Q: What does HSE06 give for the sodium–vacancy complex (Na_Mg–v_Mg) in MgO (magnesium oxide) (charge 0, spin 3/2, about Cs symmetry, nucleus: Mg with 6 O at 2.00 to 2.22 Å, 4.7 Å from the atom with the most spin)?
A: The ²⁵Mg quadrupolar coupling constant C_Q is 5.33 MHz, the asymmetry of the EFG tensor is 0.12, the net unpaired spin inside the atomic Voronoi polyhedron is 0.007 electrons, the s-projected spin magnetization within the atom's PAW sphere is -0.002 electrons, the p-projected spin magnetization within the atom's PAW sphere is 0.001 electrons and the N_d↑ − N_d↓ in the atom's PAW sphere is 0.003 electrons.